According to optB88-vdW, Sc3RuRh2 (P-3m1) (remark: doubtful: it includes the strain energy of another functional's geometry) has a mixing enthalpy with respect to Pm-3m ScRh and Pm-3m ScRu of -32.53 meV/atom.
According to EV93, Ti3WRu4 (P4/mmm, tetragonal) has an average DOS within approximately ±0.2 eV of the Fermi level of 0.570 states/eV per atom.